First-principles data

Si0.5Ge0.5(100)-(2×1), with one H on each dimer atom, then modified (H replaced by F: 6.5 per nm²), recoil ejection of F from the surface, kick along the outward normal to the F atom, which has 1 F-Si bond to the surface and is outermost, 1.22 nm² cell at 0 K | DFT (r2SCAN) (remark: Bader's method divides the host's own bonds unreliably) | average net atomic charge (Bader) per Si atom bonded to it before the recoil is applied 2.53 e
HF-modified H:Si(100)-(2×1) (1.7 added HF/nm², originally one H per dimer atom), recoil ejection of H from the surface, outermost H coordinated to 1 Si of the surface, kicked straight out along the normal, lateral cell area 1.18 nm², 0 K | DFT (r2SCAN) (remark: Bader's method divides the host's own bonds unreliably) | average net atomic charge (Bader) per Si atom bonded to it before the recoil is applied 0.65 e